At the AM05 level, PbCdSnTe3(11-20) (space group P3m1, trigonal) (film thickness 4.4 Å) shows a CBM depth below vacuum of 3.88 eV.

According to BLYP, Pt2Si (space group P-62m) has a mean density of states in a window of roughly ±0.4 eV centred on EF of 0.202 states/eV per atom.